Calculated properties

We ran HSE06 + spin-orbit coupling on electrons in ZrRhP (Pnma) and found that its thermopower at 300 K for a doping level of 1e+18 cm⁻³ is 17 μV K⁻¹, its thermopower at 300 K for a doping level of 1e+19 cm⁻³ is 13 μV K⁻¹, its thermopower at 300 K for a doping level of 1e+20 cm⁻³ is -33 μV K⁻¹ and its thermopower at 300 K for a doping level of 1e+21 cm⁻³ is -18 μV K⁻¹. When hole transport in RhPSe (#198) is calculated with HSE06 + spin-orbit coupling, the thermopower at 300 K for a doping level of 1e+18 cm⁻³ is 556 μV K⁻¹, the thermopower at 300 K for a doping level of 1e+19 cm⁻³ is 360 μV K⁻¹, the thermopower at 300 K for a doping level of 1e+20 cm⁻³ is 183 μV K⁻¹ and the thermopower at 300 K for a doping level of 1e+21 cm⁻³ is 50 μV K⁻¹. We ran r²SCAN + spin-orbit coupling on electrons in the conduction band of zircon-type ScVO<sub>4</sub> and found that its thermopower at 300 K for a doping level of 1e+18 cm⁻³ is -509 μV K⁻¹, its thermopower at 300 K for a doping level of 1e+19 cm⁻³ is -313 μV K⁻¹, its thermopower at 300 K for a doping level of 1e+20 cm⁻³ is -136 μV K⁻¹ and its thermopower at 300 K for a doping level of 1e+21 cm⁻³ is -37 μV K⁻¹. When holes in CaB2S3O13 (P21/m) is calculated with HSE06 + spin-orbit coupling (remark: The holes are so heavy that they may hop rather than move in bands, which the calculation assumes), the thermopower at 300 K for a doping level of 1e+18 cm⁻³ is 745 μV K⁻¹, the thermopower at 300 K for a doping level of 1e+19 cm⁻³ is 547 μV K⁻¹, the thermopower at 300 K for a doping level of 1e+20 cm⁻³ is 350 μV K⁻¹ and the thermopower at 300 K for a doping level of 1e+21 cm⁻³ is 156 μV K⁻¹. We ran r²SCAN + spin-orbit coupling on electrons in BaGeB2Se6 (P1) and found that its thermopower at 300 K for a doping level of 1e+18 cm⁻³ is -644 μV K⁻¹, its thermopower at 300 K for a doping level of 1e+19 cm⁻³ is -447 μV K⁻¹, its thermopower at 300 K for a doping level of 1e+20 cm⁻³ is -260 μV K⁻¹ and its thermopower at 300 K for a doping level of 1e+21 cm⁻³ is -101 μV K⁻¹. We ran HSE06 + spin-orbit coupling on hole transport in CdGeAsP (#24) and found that its thermopower at 300 K for a doping level of 1e+18 cm⁻³ is 373 μV K⁻¹, its thermopower at 300 K for a doping level of 1e+19 cm⁻³ is 206 μV K⁻¹, its thermopower at 300 K for a doping level of 1e+20 cm⁻³ is 104 μV K⁻¹ and its thermopower at 300 K for a doping level of 1e+21 cm⁻³ is 43 μV K⁻¹. We ran r²SCAN + spin-orbit coupling on electrons in MgCdTe2 (Cm) and found that its thermopower at 300 K for a doping level of 1e+18 cm⁻³ is -260 μV K⁻¹, its thermopower at 300 K for a doping level of 1e+19 cm⁻³ is -98 μV K⁻¹ and its thermopower at 300 K for a doping level of 1e+20 cm⁻³ is -26 μV K⁻¹. We ran r²SCAN + spin-orbit coupling on electrons in BaLa2MgO5 (Immm) and found that its thermopower at 300 K for a doping level of 1e+18 cm⁻³ is -493 μV K⁻¹, its thermopower at 300 K for a doping level of 1e+19 cm⁻³ is -298 μV K⁻¹, its thermopower at 300 K for a doping level of 1e+20 cm⁻³ is -128 μV K⁻¹ and its thermopower at 300 K for a doping level of 1e+21 cm⁻³ is -40 μV K⁻¹.